r2SCAN+rVV10 gives the reaction Ge (second layer) + Si (top layer) → Ge (top layer) + Si (second layer) (direct exchange between the top two layers; the two bonded atoms swap places directly, with no adatom or vacancy to help) on Si(001)-(2×1):H at an in-plane strain of −1.5% (A = 2.29 nm² per surface cell) (remark: a structure isn't fully relaxed) a zero-point correction to the activation barrier of -0.08 eV.
B2GP-PLYP-D3(BJ)//ωB97X-D3(BJ) predicts that dissociative ionization of gas-phase NbI₅ by electron impact to give NbI₄⁺ + I + 2e⁻ (remark: not checked against measurements) has a thermochemical threshold energy at 0 K of 8.50 eV.
rev-vdW-DF2 predicts that SiI₂N(C(CH₃)(NCH(CH₃)₂))(CH(CH₃)₂)* → SiIN(C(CH₃)(NCH(CH₃)₂))(CH(CH₃)₂)* + I* on the Ni-terminated δ-Ni₂Si(100) surface (axes b < a < c) (remark: this method missed its lab check) has an activation barrier from the adsorbed reactant of 0.24 eV.
GGA-PBEsol predicts that wurtzite Al₀.₇₅Sc₀.₂₅N co-doped with Ca (4.17% of cation sites) and Hf (4.17% of cation sites) (stress-free, Al₃₂Sc₁₂Hf₂Ca₂N₄₈ SQS supercell, one configuration, monodomain) (remark: the same calculation in r2SCAN+rVV10 missed its lab check) has a piezoelectric constant d33 of 22.8 pm/V, a piezoelectric constant d31 of -8.5 pm/V, a piezoelectric constant d15 of -3.3 pm/V and a piezoelectric constant d33,f of a clamped film (along c) of 12.08 pm/V.
r²SCAN predicts that an O atom (bonded to 4 In at 2.17 to 2.49 Å) in In₂O₃ in the amorphous state (quenched sample no. 2, free of defects) (remark: such values missed their lab check; a learned potential made the glass) has a quadrupole coupling C_Q of ¹⁷O of 1.51 MHz and a field-gradient asymmetry η of 0.54.
r²SCAN gives the point defect Li_Mg in magnesia (MgO) (most stable geometry for each charge state) (remark: not checked against measurements) an isotropic principal value of the elastic dipole (positive if it expands the crystal) (charge -1, Fermi level at the valence band top) of 0.1 eV.
r2SCAN+rVV10//rev-vdW-DF2 gives SiI₃OCH(CH₂N(CH₃)₂)(CH₃)* → SiI₂OCH(CH₂N(CH₃)₂)(CH₃)* + I* on the Si-terminated NiSi₂(111) surface (remark: not checked against measurements) a reaction energy (each species adsorbed separately) of -1.29 eV.
transition-state theory on optB88-vdW//r2SCAN+rVV10 predicts that bis(2,4-dimethylpentadienyl)ruthenium adsorbed on a full inhibitor layer of acetic acid (bound by AcOH → C2H3O2* + ½ H2; 7.6 per nm²) on bare (0001) face of ruthenium (A = 1.57 nm² per cell) (remark: not checked against measurements; with estimated vibrations) has a log10 of the rate constant of molecular desorption in s⁻¹ (150 °C) of 12.3.
GGA-PBEsol predicts that the point defect Kᵢ in germanium (Ge) (minimum-energy geometry along the jump path) (remark: the same calculation in r2SCAN missed its lab check) has an isotropic principal value of the elastic dipole (positive if it expands the crystal) (charge +1, Fermi level at the valence band top) of 13.2 eV.
LAK on r2SCAN geometries gives an O atom (bonded to 1 In, 1 Ga and 1 Zn; 3.38 Å from the defect) at interstitial H (charge -1; as a hydroxyl; nearest metals Ga at 2.4 Å, Zn at 2.5 Å, Zn at 2.9 Å, Zn at 2.9 Å and Ga at 3.1 Å) in amorphous InGaZnO4 (cooled at 3 K/ps) (remark: such values missed their lab check; a learned potential made the glass; metals trap two of the electrons, and in HSE06 such forms are almost never as stable as charge +1) a quadrupole coupling C_Q of ¹⁷O of 4.26 MHz.
DD-PBE0 on HSE06 geometries predicts that the V_Si–As_Si center in 4H-silicon carbide (4H polytype, charge -1, spin 1, on the quasi-cubic site of Si and the quasi-cubic site of Si, about C1 symmetry, nucleus: Si with 4 C at 1.83 to 1.90 Å, 1.83 Å from the atom with the most spin, the higher in isotropic coupling's size of 2 such) (remark: the isotropic part lacks core polarization) has an isotropic ²⁹Si hyperfine coupling a of 15.1 MHz and an axial ²⁹Si hyperfine coupling b (A∥ = a + 2b) of 0.14 MHz.
HSE06 ΔSCF on r2SCAN+rVV10 geometries gives an O atom (in C6H20HfLaN3O2; bonded to Hf and La) of the adsorbed product of the step La-O-H* + Hf(NMe2)4 → La-O-Hf(NMe2)3* + HNMe2 (earlier: LaCp3 binds at O-H and loses Cp as CpH, then H2O replaces the grafted group's Cp with OH, releasing CpH (twice)) on SiO₂(101) (α-cristobalite, single SiOH: 4.9 nm⁻²) (adsorbed at a surface density of 0.61 × 10¹⁴ per cm²) (remark: its lab check passed, but had no case like this; the product may have lower forms) a core-level O 1s binding energy (from the vacuum level of the adsorbate-free surface, calibrated to one measured line) of 534.80 eV and a core-level O 1s binding-energy shift (relative to the substrate's own line) of -3.15 eV.
r2SCAN-D4//ωB97X-D3(BJ) predicts that the process PbOCl₂(g) + e⁻ → PbOCl(g) + Cl⁺(g) + 2e⁻ (remark: not checked against measurements) has a thermochemical threshold energy at 0 K of 14.71 eV.
HISS gives the point defect Geᵢ in silicon (Si) (N↑ − N↓ equivalent to 1 μB at q = +1 and 0 μB at q = 0, higher-lying local minimum at q = +1) (remark: one charge is never the lowest (negative U); from an extrapolated curve; such barriers missed their lab check, and real ones can be far lower) a classical capture barrier from the configuration-coordinate curves (electron capture at charge +1) of 0.47 eV and a classical capture barrier from the configuration-coordinate curves (hole capture at charge 0) of 0.10 eV.
transition-state theory on optB88-vdW//r2SCAN+rVV10 predicts that the reaction Hf(NO3)4 → HfN4O12* (with its ring open) at a full inhibitor layer of butanethiol (bound by BuSH → C4H9* + S* + ½ H2; 2.7 per nm²) on bare (110) face of tungsten (cell footprint 1.48 nm², gas pressure set to 10 Pa) (remark: not checked against measurements; an upper limit; with estimated vibrations) has a log10 of the reaction probability per collision (250 °C) of 0.0.
PBEsol ΔSCF on r2SCAN+rVV10 geometries gives a surface Si atom (bonded to 3 N, and to N of the adsorbate; 1.4 Å below the adsorbate-free surface's top heavy atom) beside reacted NH (turned into H3N2 (with NH2 from the slab, on Si)) on β-Si3N4(0001) with 6.0 NH2 and 6.0 NH per nm² (coverage 0.67 per nm²) (remark: its lab check passed, but had no case like this; other products may be lower) a core-level Si 2p3/2 binding energy (from the vacuum level of the adsorbate-free surface, calibrated to one measured line) of 104.60 eV and a core-level Si 2p3/2 binding-energy shift (relative to the substrate's own line) of 0.05 eV.
r²SCAN gives scandium-doped bulk AlN in the graphite-like hexagonal phase (sheets held planar, 25% total doping on a cation basis, alternating doped and undoped sheets) (relaxed lattice, Al₃₆Sc₁₂N₄₈ simulation cell) a lattice constant a of 3.404 Å and a lattice constant c of 4.256 Å.
r2SCAN+rVV10 predicts that B_Se in free-standing monolayer 2H-WSe₂ (remark: a lower bound, as the guest's own compounds aren't counted; not checked against measurements) has a formation energy when neutral (W-rich, with B from α-B) of 2.62 eV and a formation energy when neutral (Se-rich, with B from α-B) of 3.43 eV.
r2SCAN-D4//ωB97X-D3(BJ) predicts that the gas-phase reaction CH3CH2SH + cyclo[CH2SiH2CH2SiH2] → CH3CH2SSiH2CH2SiH2CH3 (second reactant: a molecular model of a carbosilane ring of two Si; surface modeled: a low-k organosilicate) (remark: not checked against measurements) has an activation enthalpy at 298 K (from separated reactants, singlet path) of 143.0 kJ/mol.
GGA-PBEsol gives MgO in the rock-salt structure with Be occupying 1 of the 16 Mg sites in the cell (coherently strained (001) film, biaxial ε∥ = 0%, R3m symmetry, referred to pseudocubic axes with b ≥ a) (remark: not checked against measurements; includes local shifts around the defects) a mean polar displacement of Mg along a of 0.017 Å, a mean polar displacement of Mg along b of 0.017 Å, a mean polar displacement of Mg along c of 0.017 Å and an ionic polarization from formal charges of 11.0 μC/cm².
DD-r2SCAN predicts that a vacancy of Si in HfSiO4 (space group I41/amd) (net spin 2 μB at charge 0 and 1 μB at charge -1) (remark: the same atoms are lower as another defect) has a mass-weighted displacement ΔQ between the charge states (0/-1) of 3.22 amu^½ Å and a largest displacement of an atom between the charge states (0/-1) of 0.32 Å.
optB88-vdW//rev-vdW-DF2 predicts that CHCHCHC* → CHCHC* + CH* on Si-terminated Mo₃Si(110) (remark: not checked against measurements) has a reaction energy (each species adsorbed separately) of 0.14 eV.
LDA gives polar orthorhombic (Pca21) HfO2 with Cr on 12.5% of the cation sites and compensating vacancies on 3.12% of the O sites (stress-free, one quasi-random Hf28Cr4O62 cell) (remark: not checked against measurements) a Hill bulk modulus of 225 GPa and a Hill shear modulus of 100 GPa.
ωB97M-V//r2SCAN+rVV10 predicts that the reaction Mg* + CO(g) → Mg(CO)* at a top Mg atom (originally bonded to 5 F) on MgF2(110) (1.58 nm² cell) (remark: not checked against measurements) has a reaction energy of the ligand's uptake of -0.51 eV.
optB88-vdW//r2SCAN+rVV10 predicts that the reaction [C4H9O3P]H* + Hf(NMe2)4 → [C4H9O3P]Hf(NMe2)3* + HNMe2 (Hf(NMe2)4 = tetrakis(dimethylamido)hafnium) at a full inhibitor layer of butylphosphonic acid (bound by BuPO3H2 + OH* → PC4H10O3* + H2O; 5.6 per nm²) on Cu₂O(100) with 5.6×10¹⁴ cm⁻² bridging OH (copper native oxide model) (A = 1.43 nm² per cell) (remark: not checked against measurements; from a constrained structure, not a true saddle) has a transition-state energy (relative to the separated reactants) of 4.90 eV and an activation barrier (from the adsorbed state) of 5.65 eV.
r2SCAN+rVV10 gives w-AlN:(Ti,C) with Ti substituting 4.17% of cations and C substituting 4.17% of anions (no applied stress, one SQS realization with cell contents Al₄₆Ti₂C₂N₄₆) a static permittivity perpendicular to c (at fixed strain) of 8.11 and a static permittivity along c (at fixed strain) of 10.04.
HSE predicts that Cr on Ta's site in B-Ta2O5 (space group C2/c) (remark: this method missed its lab check on levels) has a zero phonon line (electron capture at charge -1) of 2.84 eV, a relaxation energy (electron capture at charge -1) of 1.29 eV, a mean phonon energy (electron capture at charge -1) of 85 meV, a lower bound on the Huang Rhys factor (electron capture at charge -1) of 15.1, a classical barrier to nonradiative capture (electron capture at charge -1) of 0.47 eV and an emission peak if radiative (electron capture at charge -1) of 1.55 eV.
r2SCAN-D4//ωB97X-D3(BJ) predicts that the gas-phase ion-pair formation e⁻ + SnCl2(NMe3) → SnCl2⁻ + NMe3⁺ + e⁻ (remark: not checked against measurements) has a thermochemical threshold energy at 0 K of 6.97 eV.
RPBE predicts that Al at the Σ13(431)[-111] symmetric tilt GB in bcc Mo (solute coverage 0.99 atoms/nm²) (remark: the same calculation in r2SCAN missed its lab check) has a segregation energy from its most stable site in bulk Mo (negative if bound) (most stable site) of -0.11 eV.
r2SCAN + Boltzmann transport with a constant mean free path predicts that LiRhIn₂ (space group Fm-3m, cubic) (structure optimized with r2SCAN) (remark: this method missed its lab check) has an ordinary weak-field Hall coefficient at 295 K (negative if electron-like) of 0.779 ×10⁻¹⁰ m³/C.
HSE predicts that amorphous indium gallium zinc oxide (In:Ga:Zn = 1:3:2 in atomic ratio) with interstitial hydrogen (168-atom model no. 1) (remark: a learned potential made the glass; not checked against measurements; the RPA puts such levels lower in energy) has a transition level below conduction band (+1/-1, between each charge's most stable site, counting only the hydride at -1) of -0.58 eV and a transition level below conduction band (+1/-1, between each charge's most stable site) of -0.37 eV.
B2GP-PLYP-D3(BJ)//ωB97X-D3(BJ) predicts that the gas-phase dissociative electron attachment e⁻ + ZnMe(GeH3) → Zn(GeH3)⁻ + CH3 (remark: not checked against measurements) has a thermochemical threshold energy at 0 K of 1.50 eV.